Simulation summary

crystal & space group & method & result \\
\hline
WNiIr2 & Pmmm & DFT (r2SCAN) & magnetisation 0.095 T; spin polarisation at Fermi level -30 % \\
calcium copper gallium germanide (CaCuGaGe$_2$) & I-4m2, no. 119 & DFT (r2SCAN) & plasma frequency 3.48 eV; rms Fermi velocity 6.01 ×10⁵ m/s; resistivity times mean free path 26.8 ×10⁻¹⁶ Ω m²; lowest plasma frequency 3.05 eV; highest plasma frequency 3.67 eV; resistivity times mean free path along best axis 24.5 ×10⁻¹⁶ Ω m² \\